DFT results

| crystal | symmetry | method | density of states N(E) averaged over approximately EF ± 0.4 eV [states/eV per atom] | GH [GPa] | polycrystalline Young's modulus (Hill) [GPa] | C11 [GPa] | C12 [GPa] | C44 [GPa] |
|---|---|---|---|---|---|---|---|---|
| cubic GaAl₃Fe₂ | Fd-3m, No. 227 | PBEsol | 0.685 | 75.77 | 194.5 | 275.0 | 86.78 | 65.52 |